Computed values

| formula | case | theory | remark | initial-state ΔBE(Ga 1s) vs. the Ga mean in the defect-free film [eV] | change in the atom's initial-state Ga 1s binding energy on introducing the defect [eV] |
|---|---|---|---|---|---|
| InGaZnO4 (amorphous) | Ga atom (bonded to 4 O; to 5 O without the defect; 2.31 Å from the defect) at interstitial H (charge -1; as a hydroxyl; nearest metals Ga at 2.3 Å, Ga at 2.5 Å, Zn at 2.8 Å, In at 2.9 Å and In at 3.0 Å) | DFT-r2SCAN | not checked against measurements; a learned potential made the glass; it may ionize in a larger cell; metals trap two of the electrons, and in HSE06 such forms are almost never as stable as charge +1; includes a lasting rearrangement of the glass; without the cell's charged background, about 0.2 eV higher per unit of positive charge; with the core hole its sign may differ | 0.09 | 0.04 |